crystal; symmetry; case; method; remark; result
EuIrAl4Si2; P4/mmm; Mn substituting for Ir, 1 in 4; DFT (r2SCAN); doubtful; "density of states N(E) averaged over approximately EF ± 0.4 eV 0.512 states/eV per atom; net spin magnetisation per cell 29.43 μB"
ZrHf₄C₂N₃ (110) surface; I4mm; 4.6 Å film; DFT (r2SCAN); -; density of states N(E) averaged over approximately EF ± 0.2 eV 0.384 states/eV per atom
hexagonal ditantalum nitride; P3̄1m; -; optB88-vdW; -; density of states N(E) averaged over approximately EF ± 0.4 eV 0.382 states/eV per atom
lead hafnate (PbHfO₃); C2/m; (110) surface, 3.7 Å film; hybrid DFT (HSE06); -; EA 1.63 eV
ordered CdSiP₀.₅As₁.₅; C2; -; DFT-PBEsol; -; E_f -0.12 eV/atom
intermetallic LuSc₅Ru₄Al₂; I4/mmm; -; DFT-PBEsol; -; "density of states N(E) averaged over approximately EF ± 0.4 eV 0.500 states/eV per atom; Sc₃Ru₂Al–Lu₃Ru₂Al mixing energy (P4/mmm endmembers as reference) -1.311 meV per atom"
BaScTe₃ (barium scandium telluride); C2/m; -; DFT-PBEsol; -; calculated lowest direct band-gap energy E_dir 1.204 eV
Fe₄CoSi (iron cobalt silicide); P4/mmm; (101) surface, 10.6 Å film; r2SCAN+rVV10; -; surface energy σ 2.71 J/m^2